First-principles data

MnPtNi2N (space group P4/mmm), Cu substituting for Mn, 1 in 8; r²SCAN+rVV10; substitution energy 1.5 eV
La3Cu (space group Imm2); PBEsol; lowest optical phonon at the zone centre (negative if imaginary) 47.44 cm⁻¹
MoWCo4Ni2 (space group Cmmm); r²SCAN+rVV10; computed band gap 0.0 eV
Sr3RhC3P2N (space group Pm); PET-OMat-S (machine-learned potential); bulk modulus 31 GPa
Ba₂Zn₂SiSn (space group P-6m2, hexagonal); PET-OMAD-S (machine-learned potential); lowest optical phonon at the zone centre (negative if imaginary) 61.53 cm⁻¹
BaPt2Al2 (space group P4/nmm), (100) surface, 4.4 Å film; r²SCAN+SOC; surface energy 0.8 J/m²
Mg₅ZnGa₆ (space group Immm, orthorhombic), (001) face, 19.0 Å thick; HISS (remark: doubtful: it includes the strain energy of another functional's geometry); surface energy 0.7 J/m²
Sr₂Pt₃AuSi₄ (space group P-4m2, tetragonal), Li replacing Au, substitution level 1/4; PET-OMAD-S (machine-learned potential); substitution energy 0.0 eV
Fe₇Ir (space group I4/mmm, tetragonal), neutral Ir vacancy, 32-atom simulation cell; r²SCAN; mean outward shift of the defect site's first shell of neighbours -0.137 Å; largest shift of a host atom 0.137 Å
Ba5AuAg4 (space group P4/mmm), neutral Ba-on-Au antisite, 40-atom cell, from the pure elements; r²SCAN+SOC (remark: doubtful: it includes the strain energy of another functional's geometry); defect formation energy 2.5 eV
FeIr₃ (space group P4/mmm, tetragonal), W replacing Fe, substitution level 1/8; PBEsol; lattice constant a 3.783 Å; lattice constant c 3.781 Å; mean distance from the doped site to its 12 nearest neighbours 2.686 Å; change in volume per atom 1.221 %
CoTeBr (space group C2/m, monoclinic), neutral Co self-interstitial, 36-atom simulation cell; r²SCAN+rVV10 (remark: doubtful); largest shift of a host atom 0.133 Å
tetradymite-type Sb₂SeTe₂ (space group R-3m, rhombohedral), Cl replacing Te, substitution level 1/14; LAK (remark: doubtful: it includes the strain energy of another functional's geometry); substitution energy -0.8 eV
TaPt₂ (space group I4/mmm, tetragonal), Co replacing Pt, substitution level 1/18; r²SCAN; density of states within about 0.4 eV of the Fermi level 0.348 states/eV per atom
TiRhCuSn (space group F-43m, cubic); PET-OMat-S (machine-learned potential); energy of formation -0.4 eV per atom
Ti4VCrN6 (space group C2/m), neutral Cr-on-Ti antisite (site 2 of 2), 24-atom cell; HSE06; density of states within about 0.4 eV of the Fermi level 0.232 states/eV per atom; spin polarisation near the Fermi level -21.15 %; net spin moment of the cell 10.34 μB; largest spin moment on one atom 2.539 μB
La2PdZn (space group P21/m); PBEsol; volume 25 Å³ per atom
PdGaF₆ (space group P-1, triclinic), neutral Ga vacancy, 32-atom simulation cell; AM05; density of states within about 0.4 eV of the Fermi level 0.530 states/eV per atom
MnCoSn₄, (100) film, thickness ~10 Å, In replacing the outermost Sn atoms; PBEsol; mean distance to the nearest neighbour 2.614 Å; height between the outermost atoms 8.817 Å; distance from a replaced site to the nearest atom of the rest of the film 2.600 Å
MgTiIrPt (space group I-4m2), (100) surface, 8.3 Å film; r²SCAN; density of states within about 0.2 eV of the Fermi level 0.679 states/eV per atom
Sc5RhAg4 (space group P4/mmm), Ta substituting for Sc (next to 8 Ag), 1 in 20; r²SCAN+D3(BJ); density of states within about 0.4 eV of the Fermi level 0.791 states/eV per atom
HfZrAl₄ (space group F-43m, cubic); LDA (VWN); density of states within about 0.4 eV of the Fermi level 0.383 states/eV per atom
Ga8P3As5 (space group R3m), neutral P-on-Ga antisite (site 5 of 8), 48-atom cell, from the pure elements; r²SCAN+D3(BJ); defect formation energy 3.1 eV
Sc₂Zn (space group I4/mmm, tetragonal), (100) face, 4.9 Å thick; PET-OMat-S (machine-learned potential); surface energy 1.2 J/m²
zirconium diboride (ZrB₂) (space group P-3m1, trigonal), Ni replacing Zr, substitution level 1/18; GAM (remark: doubtful: it includes the strain energy of another functional's geometry); substitution energy 5.2 eV
Ti₂Te₃ (space group R-3, rhombohedral), neutral Ti vacancy (8-fold site), 30-atom simulation cell; MS0; density of states within about 0.4 eV of the Fermi level 0.637 states/eV per atom
SrAuP (space group P-6m2); PET-OMat-S (machine-learned potential); shear modulus (Hill average) 30.12 GPa; Young's modulus (Hill average) 78.43 GPa; elastic constant C11 130.9 GPa; elastic constant C12 59.83 GPa; elastic constant C13 37.53 GPa; elastic constant C33 84.35 GPa
LaRhGa (space group P4/nmm, tetragonal), neutral antisite Rh on the La sublattice, 24-atom simulation cell; PBEsol; density of states within about 0.4 eV of the Fermi level 0.671 states/eV per atom
Hf₂W₁₀Mo₉C₂₁ (space group P3, trigonal), intermediate pair configuration; r²SCAN; density of states within about 0.4 eV of the Fermi level 0.298 states/eV per atom
In₄AlBP₄As₂ (space group P1, triclinic); HSE12s; computed band gap 1.2 eV
Hf₄B₃C (space group Pm-3m, cubic); PBEsol; density of states within about 0.4 eV of the Fermi level 0.442 states/eV per atom
Nb₄InSiC₂ (space group P-6m2, hexagonal), neutral In vacancy, 32-atom simulation cell, with respect to the elemental phases; SG4 (remark: doubtful: it includes the strain energy of another functional's geometry); defect formation energy 2.7 eV